Calculated properties

formula, symmetry, system, method, remark, result
Au4Ti, "I4/m, tetragonal", uniaxial strain ∥ [100]: +1.5%, WC, -, density of states within about 0.2 eV of the Fermi level 0.655 states/eV per atom
anti-rutile Ti2N, -, -, TM, -, density of states within about 0.4 eV of the Fermi level 0.496 states/eV per atom
CoGe2, "Fm-3m, cubic", -, DFT (LDA), -, lowest optical phonon at the zone centre (negative if imaginary) 180.6 cm⁻¹
MgLiCsTe2, "C2/m, monoclinic", -, DFT-HSE06, -, volume 35.1 Å³ per atom
ZnPd7, "Fm-3m, cubic", -, PET-MAD-S 1.6 (machine-learned potential), -, shear modulus (Hill average) 47.13 GPa; Young's modulus (Hill average) 129.3 GPa; elastic constant C11 202.6 GPa; elastic constant C12 151.8 GPa; elastic constant C44 71.15 GPa; Poisson's ratio (Hill average) 0.372
Ni2LaP2, "I4/mmm, tetragonal", at 7.5 GPa, MS0, doubtful: the cell isn't fully relaxed, density of states within about 0.2 eV of the Fermi level 0.345 states/eV per atom
Cu2MgSiSeTe3, "Cm, monoclinic", under biaxial strain of +2.25% in the (001) plane, r2SCAN+D4, -, calculated band gap 1.02 eV
Hf3TaAs, Pm-3m, -, DFT-PBEsol, -, lowest optical phonon at the zone centre (negative if imaginary) -74.80 cm⁻¹
ZrMo2CN2, "P3m1, trigonal", lattice parameters set to Hf2ZrCN2 values, PET-MAD-S 1.6 (machine-learned potential), -, lowest optical phonon at the zone centre (negative if imaginary) -82.21 cm⁻¹
Ga2AlAsSb2, Imm2, on the lattice of Ga2AlPSb2, TASK, -, calculated smallest direct gap 1.916 eV
Ag2CdGeS3Se, Cm, -, DFT-r2SCAN, -, lowest optical phonon at the zone centre (negative if imaginary) 32.05 cm⁻¹
Mg2Cd2Se2TeS, P1, -, DFT (LDA), -, electron effective mass 0.13 electron masses